First-principles data

Calculations on SrNi2V2O8 in R-3 with r²SCAN+U yield a formation energy relative to the convex hull of 27 meV atom⁻¹ and a theoretical density of 4.66 g/cm^3.